DFT results

## adsorbate-free Cu(111) against model SiOCH (methylated a-SiO2, 2.8 Si-bound CH3 and 1.4 OH per square nanometre), initial uptake of triethylaluminium after the inhibitor (dimethylamino)trimethylsilane (100 Pa; a layer with a one-molecule gap in each cell wherever it stays, which leaves SiOCH with none), precursor at 10 Pa
transition-state theory on rev-vdW-DF2//r²SCAN+rVV10 (no better than guessing on published processes) results
remark: this method missed its lab check on sticking probabilities; first steps on ideal surfaces, not a film's selectivity; one patch of a glass that a learned potential made; the limits are for a further step that takes 1 s or no time; the slab may have a lower form; this approach missed its lab check on selectivity; uptake on Cu(111) may be too high
lower bound on log10(r_uptake on Cu(111) / r_uptake on SiOCH) at 150 °C: -2.9
lower bound on log10(r_uptake on Cu(111) / r_uptake on SiOCH) at 250 °C: -3.2
lower bound on log10(r_uptake on Cu(111) / r_uptake on SiOCH) at 350 °C: -2.9
upper limit of log10(R_Cu(111)/R_SiOCH) for uptake at 150 °C: 0.0
upper limit of log10(R_Cu(111)/R_SiOCH) for uptake at 250 °C: 0.2
upper limit of log10(R_Cu(111)/R_SiOCH) for uptake at 350 °C: 0.7